Relaxed structures from a DFT study of interstitial H near the interface of Si3N4 on the polar faces of Al0.25Ga0.75N

They can include metastable forms and reference structures, such as a clean host or a free molecule. Learned potentials proposed many of the starting structures, and made any amorphous part.

A periodic cell (Al20Ga55H22N146Si50, net moment 1 μB), relaxed in r2SCAN:
293
Lattice="11.4786 0 0 -0.4415 11.4701 0 -0.3003 -0.2072 23.7841" pbc="T T T"
H 7.279 10.321 0.012
N 10.198 1.201 0.468
N 0.043 6.632 0.536
N 9.172 4.41 0.675
N 6.996 1.977 0.762
N 3.832 2.718 0.823
N 0.744 3.522 0.828
N 6.09 5.03 0.753
N 2.127 8.9 0.834
N 10.564 9.682 0.813
N 4.304 11.085 0.771
N 1.637 0.418 0.939
N 3.102 5.809 0.923
N 8.304 7.371 0.914
N 5.247 8.055 0.885
N 7.471 10.425 0.998
Ga 8.744 2.499 1.234
Al 0.405 1.68 1.347
Ga 10.141 7.858 1.326
Al 9.252 10.97 1.306
Ga 6.538 0.279 1.415
Ga 3.36 0.899 1.431
Ga 5.693 3.187 1.371
Ga 2.575 4.102 1.433
Ga 10.949 4.874 1.393
Ga 7.832 5.572 1.442
Al 4.765 6.282 1.419
Ga 1.794 7.049 1.37
Al 0.841 10.189 1.406
Ga 6.988 8.635 1.533
Ga 3.903 9.335 1.486
N 8.794 2.515 3.244
N 9.23 10.938 3.224
N 0.356 1.753 3.263
N 5.681 3.305 3.322
N 10.958 4.849 3.305
N 4.836 6.367 3.331
N 10.104 7.842 3.286
N 0.863 10.076 3.317
N 6.53 0.206 3.362
N 3.491 0.961 3.377
N 2.549 4.052 3.373
N 7.815 5.547 3.365
N 1.744 7.109 3.368
N 6.953 8.619 3.442
N 3.897 9.33 3.413
Ga 1.685 0.447 3.912
Ga 10.098 1.242 3.935
Ga 7.004 2.01 3.921
Ga 9.195 4.289 3.944
Al 3.059 5.819 3.918
Ga 10.549 9.65 3.922
Ga 3.904 2.766 3.975
Ga 0.793 3.517 3.956
Al 6.064 5.056 3.966
Ga -0.028 6.609 3.985
Ga 8.331 7.341 3.968
Al 5.22 8.093 4.003
Al 2.14 8.856 3.989
Ga 7.459 10.437 3.961
Ga 4.344 11.151 4.026
H 4.351 4.597 4.761
N 1.692 0.462 5.887
N 10.098 1.23 5.889
N 6.989 1.96 5.895
N 3.893 2.739 5.936
N 0.776 3.546 5.914
N 9.257 4.301 5.896
N 6.125 5.052 5.871
N 2.989 5.858 5.866
N -0.033 6.562 5.938
N 8.338 7.366 5.906
N 5.193 8.133 5.885
N 2.163 8.858 5.893
N 10.536 9.655 5.875
N 7.423 10.459 5.915
N 4.371 11.13 5.979
Al 6.548 0.215 6.526
Ga 8.763 2.502 6.508
Ga 5.673 3.258 6.536
Ga 2.565 4.05 6.528
Al 10.985 4.804 6.518
Ga 7.892 5.565 6.499
Ga 4.778 6.331 6.526
Al 1.711 7.109 6.495
Ga 10.114 7.879 6.527
Ga 6.978 8.647 6.499
Al 3.894 9.368 6.519
Ga 0.83 10.149 6.545
Ga 9.212 10.919 6.538
Ga 3.451 0.956 6.563
Ga 0.385 1.74 6.554
N 6.538 0.218 8.431
N 10.994 4.793 8.415
N 7.831 5.557 8.434
N 1.724 7.101 8.383
N 6.946 8.628 8.444
N 3.923 9.331 8.41
N 3.422 1.001 8.526
N 0.419 1.702 8.526
N 8.759 2.504 8.451
N 5.633 3.286 8.492
N 2.611 4.008 8.486
N 4.829 6.319 8.48
N 10.107 7.914 8.47
N 0.847 10.194 8.519
N 9.213 10.917 8.49
Ga 9.203 4.313 9.028
Al 6.11 5.035 9.049
Ga -0.04 6.605 9.027
Ga 8.316 7.364 9.014
Al 5.223 8.095 9.03
Ga 10.088 1.237 9.107
Ga 6.983 1.999 9.091
Al 3.899 2.757 9.102
Ga 0.841 3.518 9.133
Ga 3.02 5.818 9.089
Ga 2.155 8.862 9.113
Ga 7.429 10.411 9.081
Ga 4.311 11.136 9.064
Al 1.718 0.455 9.169
Ga 10.56 9.696 9.187
N 6.13 5.003 10.943
N -0.017 6.644 10.948
N 8.344 7.384 10.922
N 5.211 8.091 10.916
N 3.904 2.766 11.001
N 9.195 4.314 10.951
N 2.965 5.844 11.036
N 7.432 10.413 11.042
N 4.264 11.051 11.004
N 1.688 0.456 11.094
N 10.069 1.297 11.052
N 7.04 1.982 11.062
N 0.818 3.497 11.132
N 2.18 8.809 11.08
N 10.559 9.757 11.207
Ga 10.968 4.869 11.527
Ga 6.466 0.169 11.588
Al 8.787 2.58 11.578
Ga 5.671 3.231 11.629
Ga 7.862 5.623 11.581
Ga 4.784 6.275 11.554
Ga 10.099 7.903 11.601
Ga 6.984 8.599 11.562
Al 3.929 9.27 11.607
Ga 3.477 0.97 11.71
Al 0.352 1.708 11.654
Al 1.67 7.073 11.675
Ga 2.605 4.059 11.781
Ga 9.131 11.027 11.755
Ga 0.944 10.119 11.868
H 0.225 1.507 13.231
H 3.723 1.126 13.288
N 6.093 0.009 13.419
N 8.942 2.947 13.384
N 6.979 8.285 13.449
N 10.792 5.203 13.452
N 8.074 5.773 13.497
N 5.006 6.113 13.452
N 1.393 7.153 13.546
N 9.992 7.82 13.494
N 4.057 8.696 13.555
N 5.575 3.144 13.724
N 2.952 4.278 13.655
N 9.021 -0.002 13.8
N 1.573 9.833 13.813
H 6.548 3.395 13.941
H -0.017 4.537 13.871
Si 9.146 4.568 13.934
Si 8.394 7.418 14.005
Si 5.488 7.621 14.041
H 4.26 9.63 13.95
Si -0.214 6.844 14.115
Si 4.555 4.659 14.209
H 0.443 2.651 14.292
Si 2.382 8.345 14.314
Si 5.603 1.344 14.444
H 9.321 10.972 14.351
Si 6.956 11.184 14.482
Si 8.838 1.722 14.563
N 0.55 3.39 15
N 7.259 1.386 15.142
Si 2.171 3.9 15.117
Si 0.893 10.605 15.107
N 1.523 0.807 15.373
N 10.667 10.649 15.53
N 9.2 4.321 15.602
N 3.369 2.74 15.704
N 8.463 7.859 15.712
N 4.656 0.465 15.767
N 10.093 1.838 15.767
N 5.686 7.656 15.753
N 6.586 10.178 15.786
N 4.708 4.839 15.941
N -0.384 6.795 15.867
Si 10.615 3.459 16.025
N 2.804 8.047 16.004
Si -0.103 0.809 16.134
Si 3.021 1.179 16.139
H 9.041 5.115 16.208
N 1.948 5.255 16.243
Si 7.034 8.59 16.293
Si 9.804 7.587 16.747
Si 4.368 7.93 16.746
N 1.282 10.024 16.748
Si 4.538 3.347 16.835
Si 5.266 10.865 16.775
H 6.424 2.069 16.921
Si 3.441 5.396 17.05
Si 0.498 5.753 17.003
Si -0.369 10.2 17.15
N 4.242 9.577 17.384
N 11.073 4.21 17.465
Si 2.506 9.166 17.45
N 5.697 2.369 17.577
H 6.809 6.049 17.689
N 2.592 1.353 17.787
N 10.297 8.918 17.792
N -0.148 0.317 17.859
N 9.397 6.436 17.939
N 4.052 6.704 17.949
N 6.853 0.123 18.028
N 7.082 8.768 18.006
N 3.491 4.007 18.05
H 2.033 0.617 18.191
N 0.605 6.747 18.44
H 8.747 2.139 18.491
Si 7.926 5.993 18.645
Si 7.37 10.361 18.733
Si 2.667 2.735 18.788
Si 10.059 3.887 18.904
Si 5.916 1.279 19.005
N 9.639 2.206 18.976
N 8.352 4.428 19.19
Si 10.566 6.512 19.223
N 2.105 8.85 19.188
Si 10.358 0.685 19.274
N 8.976 10.672 19.36
Si 10.108 9.297 19.496
Si 6.499 8.126 19.571
Si 4.272 6.279 19.672
N 4.976 -0.06 19.805
N 1.291 3.029 19.817
Si 1.604 7.269 19.793
N 10.926 4.978 19.93
N 3.805 2.307 19.977
N 5.424 4.906 20.012
N 2.563 5.861 20.127
N 7.497 6.863 20.099
N 4.891 7.925 20.123
N 6.397 2.479 20.226
N 9.9 7.771 20.17
N 6.637 9.756 20.171
Si 7.109 4.046 20.288
N 2.138 0.32 20.36
Si 1.715 10.065 20.433
Si 1.122 4.655 20.465
N -0.03 9.889 20.452
Si 3.771 0.745 20.645
Si 4.891 3.374 20.605
Si 4.779 9.739 20.654
Si 1.123 1.597 20.903
N 10.984 0.937 20.993
H -0.39 10.704 20.967
Si 8.694 7.375 21.321
N 0.705 7.37 21.414
H 0.164 8.235 21.373
N 3.136 9.88 21.527
Si 7.259 10.096 21.769
N 8.364 0.285 22.01
N 7.347 4.325 22.027
N 0.772 4.83 22.179
N 9.546 6.032 22.215
N 8.205 8.749 22.174
N 4.07 0.945 22.324
N 4.506 3.652 22.261
N 5.528 10.15 22.258
H 7.561 0.829 22.351
Si 9.803 1.258 22.368
N 1.663 2.297 22.389
N 10.102 3.038 22.371
H 5.469 6.147 22.382
Si -0.162 6.244 22.499
Si 8.955 4.407 22.684
Si 5.764 4.757 22.785
Si 4.048 10.832 22.806
Si 3.42 2.416 22.887
Si 0.364 3.35 22.89
H 4.98 7.925 23.65
H 1.901 8.67 23.597
H 10.212 9.451 23.573
H 7.947 7.319 23.687
